Computed values

According to GGA-PBEsol, the (010) facet of orthorhombic Ba₂Se₃ in Cmc2₁ (8.8 Å thick film) has an IP of 5.22 eV.

At the HSE06 level, the (101) facet of tetragonal TiTa₄Mo₅ in P4/mmm (9.4 Å thick film) (remark: doubtful) shows a D(E) averaged from about 0.2 eV below to about 0.2 eV above EF of 0.645 states/eV per atom.

At the r2SCAN+D3(BJ)+SOC level, monoclinic Mo₄ReS₈Se₂ in Cm shows a D(E) averaged from about 0.4 eV below to about 0.4 eV above EF of 0.437 states/eV per atom.

According to HISS, the (110) facet of tetragonal Co₄ZnGa₃ in P4/mmm (6.0 Å thick film) has a total magnetic moment per atom of 0.85 μB per atom.

According to LDA, the (110) facet of tetragonal V₂NiCu in P4/mmm (7.0 Å thick film) (remark: doubtful: it includes the strain energy of another functional's geometry) has a specific surface energy of 2.84 J m⁻².

According to r²SCAN, the (100) facet of monoclinic MoRu in C2 (7.0 Å thick film) has an average nearest-neighbour interatomic distance of 2.514 Å, a distance between the top and bottom atomic planes of the slab of 5.642 Å and a minimum atomic pair distance r_min of 2.486 Å.

At the WC level, orthorhombic VGa₂ in Fddd (remark: doubtful: it includes the strain energy of another functional's geometry) shows a formation enthalpy of -0.06 eV atom⁻¹.

According to HSE06, the (110) facet of tetragonal Co₄NiIn₅ in P4/mmm (8.7 Å thick film) has a total magnetic moment per atom of 0.72 μB per atom.